bare Cu(111) surface, N atom (bonded to 2 H and C, and to Cu of the surface; one of 2 alike) of intact adsorbed ethylenediamine, coverage 1.14 × 10¹⁴ cm⁻² by r2SCAN+rVV10 -> N–H bond length 1.02 Å, N–C bond length 1.47 Å, N–Cu bond length to the surface 2.11 Å, height above the topmost non-hydrogen atom of the adsorbate-free surface 2.2 Å
the gas-phase dissociative electron attachment e⁻ + NbF4(NCO) → NbF3(NCO)⁻ + F by r2SCAN-D4//ωB97X-D3(BJ) (remark: not checked against measurements; a ground state's spin is unsure) -> thermodynamic threshold (T = 0 K) 3.83 eV
OH-terminated 4H-SiC(0001) (one OH per surface Si) with 6.1 OH/nm² replaced by F, surface unit cell of 0.98 nm² by r2SCAN+rVV10 (remark: on the hexagonally stacked one of this polytype's two terraces; the starting surface has a lower form) -> ⟨q_Bader⟩ before modification, surface Si sites taking up 1 added F 3.03 e, mean Bader charge of surface Si bonded to 1 added F, after modification 3.04 e, pre-modification average Si–C back-bond distance (bonds that remain unbroken) at surface Si sites that bind 1 added F 1.877 Å, d_bb(Si–C), mean over intact back bonds, after modification, surface Si bonded to 1 added F 1.871 Å
OH-terminated α-cristobalite SiO2(101), 4.9 single SiOH/nm², reaction In-O-H* + HfCl4 → In-O-HfCl3* + HCl (next cycle's ligand exchange; following O-H* + InMe3 → O-InMe2* + CH4 and then O-InMe2* + H2O → O-InMe(OH)* + CH4 and then O-InMe(OH)* + H2O → O-In(OH)2* + CH4; the grafted In is bonded to one O and one OH of the surface), surface cell area 1.63 nm² by RPBE//r2SCAN+rVV10 (remark: not checked against measurements) -> adsorption energy before reaction, E(adsorbed) − E(separated) -0.69 eV, net reaction energy including product desorption, from separated reactants to separated products 0.21 eV, reaction energy for the lowest-energy site found, between separated reactants and separated products 0.23 eV, ΔE_rxn from the separated reactants to the adsorbed products, prior to desorption 0.43 eV, ΔE_des of the gaseous product -0.22 eV
gas-phase fragmentation of CuCl(OH)⁺ to Cl⁺ and neutral Cu(OH) by ωB97M-V//ωB97X-D3(BJ) (remark: not checked against measurements; the double hybrid and the other functionals disagree; unsure, as CCSD(T) disagrees; a ground state's spin is unsure) -> reaction energy for dissociation at 0 K 5.37 eV
clean Si(001)-(2×1) with one subsurface As atom just below the reaction site, reaction GeH4(g) → GeH3* + H* (dissociative adsorption) at the two atoms of one dimer (bare Si and bare Si), surface cell area 2.36 nm² by transition-state theory on RPBE//r2SCAN+rVV10 (remark: r2SCAN+rVV10 missed its lab check on barriers; its electronic state is in doubt) -> base-10 logarithm of the per-site rate (s⁻¹, per free site) of barrier crossing from the gas at 1 Torr and 400 °C -0.7, base-10 logarithm of the per-site rate (s⁻¹, per free site) of barrier crossing from the gas at 1 Torr and 600 °C 0.2, base-10 logarithm of the per-site rate (s⁻¹, per free site) of barrier crossing from the gas at 1 Torr and 800 °C 0.7, base-10 logarithm of the per-site rate (s⁻¹, per free site) of barrier crossing from the gas at 1 Torr and 1000 °C 1.2
2H-MoTe2 (space group P63/mmc) with As replacing 2.08% of the Te atoms (5.4×10²⁰ cm⁻³), layered bulk, neutral dopants in a periodic supercell, undoped r2SCAN+rVV10 lattice parameters, without SOC by TASK on r2SCAN+rVV10 geometries (remark: the same calculation in HSE06 missed its lab check; the sampled k-points may miss some valleys) -> shift of the absorption edge to higher energy in the dopant-free host with the same number of holes in jellium 0.103 eV, optical mass of the pristine host at the same hole density with compensating jellium 1.13 mₑ, unscreened plasmon energy of the undoped host at matched hole density in a homogeneous neutralizing background 0.812 eV
SiHCH3 adsorbed on Ru/Si-terminated CsCl-type RuSi(110) by rev-vdW-DF2 (remark: this method missed its lab check) -> ΔE_f (vs. CH4(g), SiH4(g), H2(g)) -0.71 eV